First-principles data

Ni(001) on Al2O3(100) (β-gallia structure)
functional: r²SCAN+rVV10
interface distance d_int: 2.16 angstrom